DFT results

We ran r2SCAN on an O atom (neighbours Ga at 1.91 Å (which has 3 O), Zn at 1.95 Å (3 O), Zn at 1.97 Å (4 O), In at 2.35 Å (5 O); 2.85 Å from the defect) at an O vacancy (charge +1; the missing O was bonded to 1 In, 2 Ga and 1 Zn; nearest metals Ga at 1.9 Å, Ga at 2.1 Å, In at 2.3 Å, Zn at 2.5 Å and Ga at 2.9 Å) in InGaZnO4 (amorphous, low density, 4.75 g/cm³) (remark: a learned potential made the glass; this form is never the stable one in HSE06) and found that its net s spin on the atom (in its PAW sphere) is 0.010 electrons and its net p spin on the atom (in its PAW sphere) is 0.035 electrons.